formula & space group & case & method & remark & result \\
\hline
AlI3(ad) → AlI2(ad) + I(ad) on Al/Ni-terminated NiAl(110) precovered with 7.5 × 10¹⁴ Cl atoms/cm² & - & 0.94 nm² cell & RPBE//rev-vdW-DF2 & the saddle has no imaginary mode on a rigid slab; any barrier to entering the layer is left out & Ea,app (from the gas-phase reactant) 0.58 eV \\
Al_4 cluster on the clean GaN(10-10) surface & - & lowest form found, unreacted with the surface & rev-vdW-DF2 & the same calculation in r2SCAN+rVV10 missed its lab check; the intact adatom is only metastable; the program warned about an electronic state & Eb/n relative to isolated adatoms (positive = attractive) 0.54 eV; binding energy of one atom to the rest of the adsorbed cluster, relative to an isolated adatom (positive if bound) 1.00 eV \\
hexagonal Co (cobalt metal) & P63/mmc & in shear on (11-22) along [-1-123], other stresses relaxed & DFT (r2SCAN) & the same calculation in PBEsol missed its lab check; the functionals may not fail in the same way; this functional wrongly puts hcp cobalt above fcc, which may make its peak early & theoretical strength in shear τth (first local maximum of the Cauchy stress) 7.10 GPa \\
(001)-(2×1) surface of Ge, clean away from the reaction site & - & reaction Cl* + H* → HCl(g) (recombinative desorption) at facing atoms of two dimer rows (Ge-Cl and Sn-H), 2.56 nm² cell & rev-vdW-DF2//r²SCAN+rVV10 & r2SCAN+rVV10 missed its lab check on barriers & activation energy barrier (Ea) 0.85 eV; reverse barrier height with respect to the products in their adsorbed state 0.18 eV; Ea,overall incl. desorption (largest energy increase from any state to a later one) 0.97 eV \\
amorphous InGaZnO4 (cooled at 3 K/ps) & - & O atom (bonded to 2 In and 1 Ga; 2.74 Å from the defect) at an O vacancy holding one H (charge +1; as H on metal; the missing O was bonded to 2 In and 2 Zn; nearest metals Zn at 1.9 Å, In at 2.0 Å, Zn at 2.3 Å, In at 2.4 Å and Ga at 3.4 Å) & HSE06 on r²SCAN geometries & such values missed their lab check; a learned potential made the glass; the sign means little, as η is near 1 & ¹⁷O quadrupole coupling C_Q (eQV_zz/h) 3.49 MHz \\
α-cristobalite SiO2(101) with 4.9 Q³ silanols/nm² & - & C atom (in C6H16NSi; bonded to 2 H, N and C; one of 2 alike) of the adsorbed product of the step O-H* + SiMe3(NEt2) → O-SiMe2(NEt2)* + CH4, coverage 0.61 per nm² & HSE06 ΔSCF on r²SCAN+rVV10 geometries & not checked against measurements; the product may have lower forms & core-level C 1s binding-energy shift (relative to C bonded to 2 H, N and C in gaseous SiMe3(NEt2)) 0.05 eV \\
Ge (germanium) & - & point defect Pd_{Ge}, net spin 0 μB at charge 0 and 1 μB at charge -1 & DFT (r2SCAN) & the spin is unsure; other motions may carry the capture; the carrier changes its orbital on the way; such barriers missed their lab check, and real ones can be far lower & Marcus-theory energy barrier to hole capture, initial charge -1 0.55 eV \\
HfZrO4 (hafnium zirconate) & Pc & point defect C_{O}, on the O site with 2 Hf + 2 Zr neighbours at a mean 2.19 Å, net spin 1 μB at charge -1 and 0 μB at charge -2 & HSE06 + one-dimensional multiphonon theory & one charge is never the lowest (negative U); such values missed their lab check badly, and real capture can be far faster & direct non-radiative multiphonon capture cross-section for electrons at 300 K, defect initially in charge state -1 1.1e-23 cm²; direct non-radiative multiphonon capture cross-section for electrons at 450 K, defect initially in charge state -1 2.6e-22 cm²; direct multiphonon rate coefficient for electron capture at T = 300 K into the defect with initial charge q = -1 9.8e-17 cm³/s; local Arrhenius activation energy of the electron-capture cross-section σn at about 300 K, trap charge -1 before capture 0.19 eV \\